{"compound": "a-SiO2 surface at a coverage of 4.1 OH/nm²", "system": "band of the Si-O stretch of OH bonded to Si (mixed with the bend of OH bonded to Si; the highest in wavenumber of 3 such; one mode per cell) at the reacting site after the step O-SiHCl2* + H2O → O-SiHCl(OH)* + HCl (earlier: SiHCl3 binds at O-H and loses Cl as HCl), 1.5 nm² surface cell", "method": "rev-vdW-DF2", "remark": "one small patch, and a learned potential made the glass; the product may have lower forms", "mean length of the stretching bonds [Å]": 1.623}
{"compound": "aminated monoclinic HfO2(001), with 3.8 bridging NH2 and 3.8 bridging OH per nm²", "system": "band of the symmetric C-H stretch of CH3 bonded to Si (3 modes per cell) at the reacting site after the step N-H* + SiMe3(NMe2) → N-SiMe3* + HNMe2, 1.1 nm² cell", "method": "r2SCAN+rVV10", "remark": "the product may have lower forms", "mean length of the stretching bonds [Å]": 1.095, "Cartesian force constant between the bond's two atoms (along the bond) [eV/Å²]": 29.8}